Task: estimate the DFT-PBEsol result for GeSi4 (space group R3m) (-1.5% biaxial strain in the (0001) plane).
Answer: energy relative to the unstrained cell 6.405 meV/atom and mean in-plane stress, positive in tension -3.336 GPa

Q: What does PET-OMat-S (machine-learned potential) give for manganese boride (MnB2) (space group No. 191) (+1.6% biaxial strain in the (0001) plane, other dimensions held)?
A: The energy relative to the unstrained cell is 9.500 meV/atom and the mean in-plane stress, positive in tension is 12.46 GPa.